Computed values

Q: What does DFT-r2SCAN give for GaNaP (C2/m)?
A: The r2SCAN high-frequency relative permittivity is 8.48.

Task: estimate the DFT-r2SCAN result for Mg2CdS3 (Fdd2).
Answer: r2SCAN high-frequency relative permittivity 4.25

Q: What does DFT-r2SCAN give for Mg₅SeS₄ (R-3m)?
A: The r2SCAN high-frequency relative permittivity is 5.08.

Q: What does DFT-r2SCAN give for W₂CuLaO₈ (P-1)?
A: The r2SCAN high-frequency relative permittivity is 4.91.

Task: estimate the DFT-r2SCAN result for NbBi₃O₇ (C222₁).
Answer: r2SCAN high-frequency relative permittivity 6.34

Task: estimate the DFT-r2SCAN result for SnGeSe₂ (Pmc2₁).
Answer: r2SCAN high-frequency relative permittivity 14.21

Task: estimate the DFT-r2SCAN result for AlKTe₂ (C2/c).
Answer: r2SCAN high-frequency relative permittivity 4.94

Task: estimate the DFT-r2SCAN result for orthorhombic BaSi2 (Pnma).
Answer: r2SCAN high-frequency relative permittivity 10.51

Task: estimate the DFT-r2SCAN result for SnRbF₃ (R-3).
Answer: r2SCAN high-frequency relative permittivity 2.47

Q: What does DFT-r2SCAN give for WO₂F₂ (Pmc2₁)?
A: The r2SCAN high-frequency relative permittivity is 2.64.

Q: What does DFT-r2SCAN give for GaYBa₂Te₅ (Cmc2₁)?
A: The r2SCAN high-frequency relative permittivity is 7.57.

Task: estimate the DFT-r2SCAN result for AgNa₄Cl₅ (Immm).
Answer: r2SCAN high-frequency relative permittivity 2.77